GaAlN2 [No. 156], (0001) in-plane biaxial strain of -3.6%, no out-of-plane cell relaxation
functional: LAK
electron band mass: 0.29 m_e

rutile TiO2, under biaxial strain of +3% in the (001) plane
functional: LDA
remark: doubtful
electron band mass: 0.81 m_e
observed: unstrained TiO2 (anatase, I41/amd): electron mass 1 m_e (smallest effective mass, slightly oxygen-deficient)

Sn4SSe3 [Pm]
functional: rev-vdW-DF2
electron band mass: 0.18 m_e

SnSe2 [Ibam]
functional: PBE+D3(BJ)
electron band mass: 0.46 m_e
observed: SnSe2 (P-3m1): electron mass 0.4 m_e (single crystal, effective mass, n-type, uncertainty 0.2)

LiGe2N3 [No. 36], with the lattice vectors of LiSi2N3
functional: SCAN
electron band mass: 0.34 m_e

In4Se3S [No. 8]
functional: PBE+D3(BJ)
electron band mass: 0.08 m_e

HfZrO4 [No. 7], under biaxial strain of -0.8% in the (001) plane
functional: PBEsol
electron band mass: 1.72 m_e

La2ScAlO6 [No. 148]
functional: PBEsol
remark: doubtful
electron band mass: 2.35 m_e

BaCaZr2O6 [Pmm2]
functional: r2SCAN
electron band mass: 0.68 m_e

Ca2TiSnO6 [No. 25]
functional: PBEsol
electron band mass: 1.75 m_e

LuYO2F2 [R3m]
functional: r2SCAN
electron band mass: 1.36 m_e

Sc2GaAl2N5 [No. 12]
functional: rev-vdW-DF2
electron band mass: 0.47 m_e

GaBP2 [No. 156]
functional: MS2
electron band mass: 0.31 m_e

Zn6S3SeTe2 [No. 156], under biaxial strain of +1.6% in the (0001) plane
functional: PBEsol
electron band mass: 0.12 m_e

InAl4N5 [R3m], on the lattice of InGa4N5
functional: LAK
electron band mass: 0.29 m_e

AlB5N6 [No. 155], [11-20] axis strained by +1.6%, remaining dimensions unchanged
functional: PBE+D3(BJ)
remark: doubtful
electron band mass: 1.02 m_e

KLiTaNbO6 [No. 146]
functional: revTPSS
electron band mass: 0.85 m_e

Mg2SnSiN4 [No. 82]
functional: LDA
electron band mass: 0.26 m_e

RbNaPb2Br6 [No. 123]
functional: revPBE+D3(BJ)
electron band mass: 0.18 m_e

cubic CsPbF3 [Pm-3m]
functional: PBEsol
electron band mass: 0.40 m_e

Ge8SSe7 [No. 6], (001) in-plane biaxial strain of +3%, no out-of-plane cell relaxation
functional: LAK
electron band mass: 0.28 m_e

CaMgSi2O6 diopside
functional: r2SCAN
electron band mass: 0.45 m_e

Sc2GaAlO6 [No. 8], -0.75% [100] uniaxial strain
functional: PBEsol
electron band mass: 0.57 m_e

K2PdCl4 [No. 123]
functional: r2SCAN+rVV10
electron band mass: 0.98 m_e

BiSbTe3, sheet
functional: TPSS
electron band mass: 0.10 m_e

SiP2O7 [P63/m], -1% biaxial strain in the (0001) plane
functional: LDA
electron band mass: 0.70 m_e

Ge4STe3 [Pm]
functional: GLLB-SC
remark: doubtful
electron band mass: 0.09 m_e

Ag2TaNbO6 [No. 146]
functional: PBEsol
electron band mass: 0.60 m_e

Pb9TiO11 [No. 75], under biaxial strain of -2.25% in the (001) plane
functional: PBE+D3(BJ)
electron band mass: 0.53 m_e

AgP2SbSe6 [No. 5]
functional: PBE+D3(BJ)
remark: doubtful
electron band mass: 0.51 m_e

Y6ScInN8 [P2/m]
functional: PBE+rVV10L
electron band mass: 0.23 m_e

BiInS2Te [Imm2], at 1 GPa
functional: LDA
electron band mass: 0.66 m_e